| formula | symmetry | functional | remark | volume [A^3/atom] |
|---|---|---|---|---|
| HfPtCd | P21/m | DFT-r2SCAN | - | 18.5 |
| Mo2CoNi2Si4 | P-3m1 | PET-OMat-S (machine-learned potential) | - | 14.1 |
| orthorhombic RuPd$_{2}$Pt$_{6}$ | #71 | PET-OMat-S (machine-learned potential) | - | 15.3 |
| tetragonal V$_{5}$W$_{4}$Ru | #123 | SevenNet-0 (machine-learned potential) | - | 14.4 |
| tetragonal Y$_{2}$ScZn | #99 | DFT-PBEsol | - | 24.6 |
| Fe4CoGa | Cm | DFT-PBEsol | - | 11.3 |
| orthorhombic La$_{3}$Mn$_{2}$N$_{5}$ | #71 | PET-OMat-S (machine-learned potential) | not the ground state | 14.3 |
| KNaMoO2F4 | P4/nmm | PET-OMat-S (machine-learned potential) | - | 17.3 |